When sodium zirconium iodide (Na₂ZrI₆) (space group No. 148) is calculated with HSE06+D3, the volume per atom is 35.1 Å³ per atom.
When the Ca-Pd-Ag compound CaPd₂Ag (space group No. 139) is calculated with r²SCAN, the volume per atom is 17.9 Å³ per atom.
When the Mg-Zr compound Mg₂Zr (space group No. 139) (spin-restricted) is calculated with r²SCAN, the volume per atom is 22.2 Å³ per atom.
We ran r²SCAN on bismuth cadmium oxide (Bi₄CdO₈) (space group No. 2) and found that its heat of formation is -1.10 eV atom⁻¹.
When a (310) slab of Y-Ni-Tl compound Y₁₂Ni₆Tl (space group No. 204) is calculated with r²SCAN, the surface energy γ is 1.22 J m-2.
When Hf₃SiO (space group No. 63) is calculated with r²SCAN+rVV10, the bulk modulus K is 178 GPa.
We ran r²SCAN+rVV10 on the (100) surface of Ca2MgTeO6 (space group P21/c) and found that its surface energy γ is 1.63 J m-2.
We ran r²SCAN on a (111) slab of Gd-Co-Ga compound GdCoGa₂ (space group No. 65) and found that its workfunction is 3.75 eV.
When Bi3InO6 (space group R-3) is calculated with HSE, the theoretical band gap is 3.31 eV.
We ran r²SCAN-L on one-dimensional long-period superstructure Cu₃Pd (space group No. 123) and found that its density is 9.75 g/cm³ and its density of states at the Fermi level is 0.27 per eV per atom.
When the Sr-Ni-Cu compound Sr₂Ni₅Cu₁₂ (space group No. 166) is calculated with r²SCAN, the volume per atom is 13.6 Å³ per atom.
We ran r²SCAN on corundum-type Ta₂Mg₄O₉ and found that its single-particle level of the hole polaron measured from the VBM is 2.25 eV and its self-trapped hole (STH) binding energy is 0.861 eV.
We ran r²SCAN on a (10-10) slab of Ti-Sn compound Ti₂Sn (space group No. 194) and found that its surface energy γ is 1.68 J m-2.
We ran r²SCAN+rVV10 on hafnium aluminum silicide (Hf₂AlSi₂) (space group No. 71) and found that its G is 90 GPa and its Young's modulus of elasticity is 226 GPa.
When the Ta-Ga compound Ta₂Ga (space group No. 140) is calculated with r²SCAN, the elongation of the equilibrium crystal shape is 1, the equilibrium crystal shape (ECS) flatness is 1.09, the relative area of the most exposed facet family in the Wulff construction is 43 %, the mean surface energy of the equilibrium morphology is 2.56 J m-2, the formation energy at a particle size of 5 nm is 0.024 eV atom⁻¹ and the equilibrium morphology sphericity is 0.97.
When L21 SnHfNi₂ (compare: mixture) is calculated with BEEF-vdW, the E_f (BEEF-vdW) is -0.474 eV atom⁻¹, the Bayesian error estimate for the energy of formation (BEEF-vdW) is 0.088 eV atom⁻¹, the ensemble spread of the energy of decomposition into competing phases is 72 meV per atom and the ensemble probability of stability against decomposition into its competing phases is 41 %.
We ran r²SCAN on the Mg-Zr-Ag compound MgZr₂Ag (space group No. 99) and found that its heat of formation is -0.10 eV atom⁻¹.
When cesium palladium telluride (CsPdTe) (space group No. 12) is calculated with r²SCAN, the net magnetic moment μ is 0.00 Bohr magnetons per atom.
When Pb₆SiO₈ (space group No. 216) is calculated with r²SCAN, the volume per atom is 20.1 Å³ per atom.
We ran r²SCAN on Ge₃As₂Te₆ (space group No. 166) and found that its volume per atom is 27.9 Å³ per atom.
When a neutral vacancy on the As sublattice (V_As) in RhAsS (space group No. 198) (As-rich conditions) is calculated with r²SCAN, the defect formation enthalpy ΔH_f is 3.82 eV.
When a dilute Ge solute in Ta5Ru6Rh (space group Immm) is calculated with r²SCAN, the enthalpy of solution of Ge is -1.48 eV, the dissolution energy of germanium at saturation is -0.86 eV and the lattice volume change per dissolved germanium atom is -5.9 Å³.
When zinc selenide (ZnSe₂) (space group No. 113) is calculated with r²SCAN, the net magnetic moment μ is 0.00 Bohr magnetons per atom.
When strontium rhodium antimonide (SrRhSb) (space group No. 14) is calculated with r²SCAN, the density is 6.62 g/cm³, the decomposition energy ΔE_d (compound minus competing phases) is -9 meV per atom, the cohesive energy (E_coh) is 4.14 eV atom⁻¹ and the density of states at the Fermi level is 0.26 per eV per atom.
We ran r²SCAN+rVV10 on potassium gadolinium iodide (K₃GdI₆) (space group No. 5) (remark: the magnetic order is undecided) and found that its maximum local moment m_max is 7.01 Bohr magnetons, its net magnetization is 0.18 T and its energy of the lowest non-ferromagnetic order relative to the ferromagnetic state is 0.0 meV per magnetic atom.
When YAs₁₅O₂₄ (space group No. 6) is calculated with r²SCAN, the electron DOS mass is 3.63 m0, the m*_DOS,h is 11.70 m0, the minimum CB to CB+1 separation ΔE_min around the CBM is 0.59 eV, the effective electron mass m_n* in the direction of lowest mass is 0.49 m0, the abs(E_c↑ − E_c↓) is 0.00 eV and the splitting between the lowest and next conduction bands at the conduction band minimum is 0.61 eV.
When a neutral vacancy on the Te sublattice (V_Te) in CuGeAsTe (space group No. 29) is calculated with r²SCAN+rVV10, the vacancy-induced change in total magnetic moment is 0.00 Bohr magnetons.
When Sm3Ru2Ge4 (space group C2/m) is calculated with r²SCAN (remark: 4f moments left out), the net magnetic moment μ is 0.00 Bohr magnetons per atom.
When an interstitial Br atom (Brᵢ) in pyrochlore Ru₂Gd₂O₇ is calculated with r²SCAN (remark: with the framework broken), the interstitial bromine binding energy is -5.59 eV.
When manganese cobalt germanide (Mn₆Co₅Ge) (space group No. 44) is calculated with r²SCAN, the average formation energy E_f for a vacancy set is 1.55 eV.
When the Ti-Zn-Ga compound TiZn₃Ga₃ (space group No. 166) is calculated with r²SCAN, the theoretical band gap is 0.00 eV.
When copper cadmium aluminum sulfide (CuCdAlS₃) (space group No. 20) is calculated with DD-RSH-CAM, the theoretical DD-RSH-CAM band gap is 3.26 eV.